DFT results

| Formula | Symmetry | System | Functional | Remark | Top optical phonon [cm-1] |
|---|---|---|---|---|---|
| Pb2CuTeO6 | No. 87 | - | SevenNet-0 (machine-learned potential) | without LO-TO splitting | 599 |
| InGaTe2 | No. 140 | +2.4% biaxial strain in the (001) plane | PBEsol | without LO-TO splitting | 219 |